DFT results

Hf2Ir5Sn (Pbam, #55)
functional: r2SCAN
⟨V_Bader⟩(Hf): 11.3 Å3
⟨V_Bader⟩(Ir): 18.2 Å3
⟨V_Bader⟩(Sn): 14.9 Å3

AuCu2Pd9 (P4/mmm, #123)
functional: r2SCAN
⟨V_Bader⟩(Pd): 15.1 Å3
⟨V_Bader⟩(Cu): 11.2 Å3
⟨V_Bader⟩(Au): 17.0 Å3